First-principles data

| Crystal | Symmetry | Functional | Result |
|---|---|---|---|
| MgNiSi | Cmcm, orthorhombic | the RPA on formation and cohesion (on PBEsol's orbitals) | random-phase-approximation (RPA) formation energy -0.38 eV/atom |
| Mg2CdF6 | R-3 | r²SCAN+rVV10 | D$_{calc}$ 4.33 g/cc; cohesive energy 4.41 eV/atom |